{"formula": "gaseous BiF", "xc": "PBE0-D3(BJ)", "remark": "spin-orbit coupling is treated only roughly", "Bi-F distance (centre to ligand) [Å]": 2.021, "intrinsic atomic orbital charge on the central Bi [e]": 0.59, "Bader charge on the central Bi [e]": 0.69}